[r2SCAN] lutetium copper scandium oxide (LuCu2ScO4) (#58), spin polarisation off: theoretical least direct gap = 2.78 eV
[HSE06] rubidium platinum arsenide (Rb2PtAs2) (#63): theoretical least direct gap = 1.21 eV